DFT results

When SiSO (space group I212121) is calculated with revTPSS (remark: doubtful: the cell and its end members may not have kept one structure), the ΔH_mix relative to SiS2 (I-42d) and SiO2 (I-42d) is 94.67 meV atom⁻¹.
When the (100) surface of HfZr2N (space group Cmc21) (6.4 Å film) is calculated with r2SCAN+SOC, the density of electronic states g(E) within roughly 0.2 eV on either side of the Fermi level is 0.836 states/eV per atom.
We ran PBEsol on EuZnSbF (space group P4/nmm) and found that its compression modulus is 54 GPa.
We ran r2SCAN+rVV10 on Re substituting for As (6-fold site) in As2Se3 (space group C2/m) (1 in 12) (remark: doubtful) and found that its max. atomic spin moment ms is 1.275 Bohr magnetons.
When the (100) surface of MoRu4Al3 (space group I4/mmm) (4.2 Å film) is calculated with HSE06 (remark: doubtful: it includes the strain energy of another functional's geometry), the surface energy is 2.8 J/m².
When Ga2Al2Te5Se (space group P1) is calculated with r2SCAN, the formation energy per atom is -0.5 eV/atom.
When a neutral missing tungsten atom (next to 2 Ge and 8 Si) in W2Mo2GeSi7 (space group Cm) (36-atom supercell, referenced to the pure elements) is calculated with LDA (remark: doubtful: it includes the strain energy of another functional's geometry), the E_f is 3.0 eV.
When a TiWP2(11-20) slab (space group P-3m1) (11.2-Å-thick slab) is calculated with optB86b-vdW, the E_vac − EF is 4.6 eV.